First-principles data

Compound  Symmetry  System  Theory  Calculated band gap [eV]
AgZnVO4  I-4, #82  +0.8% (100) biaxial strain  HSE  3.98